First-principles data

| Formula | Space group | Case | Functional | Remark | Result |
|---|---|---|---|---|---|
| Cu | Fm-3m | adsorbed atomic Si on the (111) surface, unreconstructed, with the B step (close-packed, with a triangular microfacet), on the vicinal (332) surface with terraces 11.7 Å wide, one Si per 7.6 Å of step | r²SCAN+rVV10 on rescaled PBEsol geometries | this method missed its lab check | step binding energy (most stable step site vs. most stable terrace site, positive if the step is favored) 0.90 eV; shift in step-edge energy per unit length for terrace-to-step transfer of silicon -119 meV/Å; log10 of the step-to-terrace site occupancy ratio (most stable site of each, dilute Boltzmann estimate at 25 °C) 15.2; log10 of the step-to-terrace site occupancy ratio (most stable site of each, dilute Boltzmann estimate at 200 °C) 9.6; log10 of the step-to-terrace site occupancy ratio (most stable site of each, dilute Boltzmann estimate at 400 °C) 6.7 |
| Al | Fm-3m | adsorbed atomic N on the (111) surface, unreconstructed, with the B step (close-packed, with a triangular microfacet), on the vicinal (332) surface with terraces 13.1 Å wide, one N per 8.5 Å of step | r²SCAN+rVV10 on rescaled PBEsol geometries | this method missed its lab check | step binding energy (most stable step site vs. most stable terrace site, positive if the step is favored) 0.15 eV; shift in step-edge energy per unit length for terrace-to-step transfer of nitrogen -18 meV/Å; log10 of the step-to-terrace site occupancy ratio (most stable site of each, dilute Boltzmann estimate at 25 °C) 2.5; log10 of the step-to-terrace site occupancy ratio (most stable site of each, dilute Boltzmann estimate at 200 °C) 1.6; log10 of the step-to-terrace site occupancy ratio (most stable site of each, dilute Boltzmann estimate at 400 °C) 1.1 |